Calculated properties

H_i defect in amorphous In-Ga-Zn oxide, cation ratio In:Ga:Zn = 3:1:2, site average by HSE06 hybrid DFT (remark: a learned potential made the glass; not checked against measurements; some of its traps are shallow in r2SCAN, and may ionise in a larger cell) => energy of a hydroxyl with two nearby trapped electrons relative to the hydride in charge state -1 -0.24 eV
(CH₃)₃CNH₂* dissociation to CH₃C(CH₂)(CH₃)NH₂* + H* at the (0001) surface of ruthenium by harmonic transition-state theory on r2SCAN+rVV10//rev-vdW-DF2 (remark: the same calculation in rev-vdW-DF2 missed its lab check on barriers) => 200 °C forward rate constant, log10(k/s⁻¹) 7.9, 300 °C forward rate constant, log10(k/s⁻¹) 8.7, 400 °C forward rate constant, log10(k/s⁻¹) 9.3, log10 of the backward rate constant in site⁻¹ s⁻¹ at 300 °C and unit coverages 4.9, log10 of the reactive sticking coefficient at 300 °C 0.0
α-quartz SiO₂, iridium interstitial, total spin moment of 1 μB in the +2 charge state and 2 μB in the +1 charge state, with a metastable structure in the +1 charge state by DD-r2SCAN (remark: a lower electronic state was found; such values missed their lab check) => structural relaxation energy of the q = +2 state from the atomic positions of the q = +1 state 1.56 eV, mean number of phonons emitted (Huang–Rhys factor) on relaxing in charge state +2 from the charge +1 geometry 51, effective vibrational energy ħΩ of the charge +2 state along the +2/+1 configuration coordinate 25 meV, structural relaxation energy of the q = +1 state from the atomic positions of the q = +2 state 2.08 eV, mean number of phonons emitted (Huang–Rhys factor) on relaxing in charge state +1 from the charge +2 geometry 98, effective vibrational energy ħΩ of the charge +1 state along the +2/+1 configuration coordinate 18 meV
O_i point defect near the interface of a-SiO₂ on a-InGaZnO₄, 2.9 Å into the amorphous InGaZnO4 from interface 2, bonded to 2 O + 1 Zn at charge +2, bonded to 1 In + 1 Si + 2 Zn at charge -2 by HISS (remark: one site in one model; its depth differs with its charge; the same calculation in HSE06 missed its lab check) => spacing of the (q/q−1) and (q+1/q) charge transition levels, U_eff = ε(q/q−1) − ε(q+1/q), at q = +1 0.49 eV, spacing of the (q/q−1) and (q+1/q) charge transition levels, U_eff = ε(q/q−1) − ε(q+1/q), at q = 0 1.29 eV
amorphous 2:1:2 indium-gallium-zinc oxide, In atom (neighbours O at 2.08, 2.09, 2.11, 2.28 and 2.34 Å; nearest metal Zn at 3.04 Å; 4.16 Å from the defect) at an O vacancy (charge +1; the missing O was bonded to 1 In and 3 Zn; nearest metals Zn at 1.5 Å, Zn at 2.1 Å, In at 2.5 Å, Zn at 3.5 Å and Ga at 3.6 Å) by LAK on r2SCAN geometries (remark: not checked against measurements; a learned potential made the glass; it may ionize in a larger cell; the isotropic part lacks core polarization; this form is never the stable one in HSE06) => ¹¹⁵In Fermi contact hyperfine coupling 70.1 MHz, ¹¹⁵In hyperfine coupling tensor principal component (smallest in magnitude) 69.0 MHz, A_mid(¹¹⁵In) (hyperfine principal value of intermediate magnitude) 69.7 MHz, principal value of A(¹¹⁵In) with the largest magnitude 71.6 MHz
gas-phase electron-impact dissociative ionization VOCl + e⁻ → Cl⁺ + VO + 2e⁻ by r2SCAN-D4//ωB97X-D3(BJ) (remark: not checked against measurements) => 0 K thermochemical threshold energy 17.30 eV
amorphous InGaZnO4 of low density (4.75 g/cm³), Ga atom (bonded to 4 O at 1.82 to 1.87 Å), defect-free, quenched sample 4 by HSE06 on r2SCAN geometries (remark: such values missed their lab check; a learned potential made the glass) => C_Q(⁷¹Ga) 10.6 MHz
an isolated pair of neutral Se and Cs atoms, lowest electronic state found, the interaction energy over the bare nuclei's repulsion by scalar-relativistic r2SCAN (remark: not checked against measurements) => screening function at an interatomic distance of 2.2 Å 2.29e-05, screening function at an interatomic distance of 2.4 Å -0.000126, screening function at an interatomic distance of 2.6 Å -0.000215
gaseous GeH3F, name: fluorogermane by ωB97M-V without VV10//ωB97X-D3(BJ) (remark: not checked against measurements) => mean static electronic polarizability ⟨α⟩ 4.76 Å3
substitutional Zn at a lattice site 0.7 Å below the stepped Mo(321) surface by rev-vdW-DF2 (remark: this method missed its lab check on pure metals) => substitution energy E_sub (Zn on the Mo site, elemental solid reference states) -0.48 eV, segregation energy E_seg with respect to the same type of site at a depth of 4.0 Å (negative if this site is favoured) -1.02 eV
H-containing amorphous SiOCN (11 at.% H, simulated as Si₄₀O₄₀N₁₈C₁₀H₁₄), reaction Si-O + HF → Si-F + H-O of one molecule with one Si-O bond, at one 1.66 Å bond picked as typical, with the attacked Si bonded to 2 O, 1 N and 1 C, and the leaving O to 2 Si at an angle of 120° to the bond, before the molecule comes by r2SCAN+rVV10 (remark: the glass is a bond-switching model) => Bader charge on the attacked Si atom 3.07 e, q_Bader(leaving O) -1.63 e
bare Cu(111), reaction CHO2* + H2 → HCOOH + H* at a full inhibitor layer of HCOOH (bound by HCOOH → CHO2* + ½ H2; 6.7 per nm²), 1.48 nm² cell by r2SCAN+rVV10 => d_TS(H–O) of the bond formed in the reaction 1.31 Å, H-H distance at the transition state, for a bond that the reaction breaks 0.96 Å, smallest of the 3 scissile oxygen–copper bond distances at the transition state 2.12 Å, longest oxygen–copper distance in the transition state among the 3 such bonds broken in the reaction 3.48 Å, minimum possible magnitude of the transition state's imaginary frequency 886 cm^-1, ΔZPE‡ relative to the separated reactants 0.06 eV
Ni_ad on free-standing ML GaS by rev-vdW-DF2 (remark: the same atoms are lower as another defect; such values missed their lab check) => (0/-) defect level above the top of the valence band 2.59 eV, (0/-) defect level below the bottom of the conduction band -0.16 eV, ε(0/-1) − E_vac -3.86 eV
H_O (one H on an O site) in amorphous In-Ga-Zn oxide with In:Ga:Zn = 4:2:3, H attached to both In (1.80 Å) and Zn (1.85 Å), 2.80 Å from the closest O, charge state q = 0 by r2SCAN meta-GGA (remark: a learned potential made the glass) => q_Bader(H) -0.41 e
CH₃CH₂C(O)CHCHCHCH* dissociation to CH₃CHC(O)CHCHCHCH* + H* at the (111) surface of iridium by harmonic transition-state theory on optB88-vdW//rev-vdW-DF2 (remark: the same calculation in rev-vdW-DF2 missed its lab check on barriers) => 200 °C forward rate constant, log10(k/s⁻¹) 7.1, 300 °C forward rate constant, log10(k/s⁻¹) 8.0, 400 °C forward rate constant, log10(k/s⁻¹) 8.6, log10 of the backward rate constant in site⁻¹ s⁻¹ at 300 °C and unit coverages 4.9
zinc blende Al0.75Sc0.25N with B on 4.17% of the cation sites, stress-free, one quasi-random Al34Sc12B2N48 cell by DFT-LDA (remark: not checked against measurements) => a 4.427 Å